Computed values

According to r²SCAN, a neutral Ga-on-Cu antisite (4-fold site) in Ca2Cu3ZnGa4 in P-4m2 (30-atom cell, from the pure elements) has a ΔEf of -0.47 eV.
At the BEEF-vdW level, NiAu₂Ga₂ in P3m1 shows a N(E) within ~0.4 eV of EF of 0.408 states/eV per atom.
According to r²SCAN, a neutral Pt-on-Au antisite in BaMg2PtAu in I4mm (25-atom cell, from the pure elements) has a ΔEf of -0.40 eV.
At the r²SCAN+rVV10 level, BaAgBiTe3 in P21/m shows a volume per atom of 34.1 Å^3/atom.
According to OFR2, Ta₂IrRu₅Si₄ in I4/mmm has a volume per atom of 13.5 Å^3/atom.
At the r²SCAN+rVV10 level, InGaAl2P2Sb2 in Cm shows a volume per atom of 25.6 Å^3/atom.
At the HSE06 level, the Cu3Au-type Pt₃Sn (3 1 1) surface (film 4.8 angstroms in thickness) shows a theoretical band-gap energy of 0.00 eV.
At the HSE06 level, substitutional iron on the aluminum site (FeAl) (site 3 of 8) in Ti₂TaMoAl₈ in Pmm2 (1-in-16 replacement) shows a N(E) within ~0.4 eV of EF of 0.341 states/eV per atom, a spin polarization P close to the Fermi level of -6.16 %, a total spin moment ms of the cell of 1.591 Bohr magnetons and a highest spin moment of any atom of 2.764 Bohr magnetons.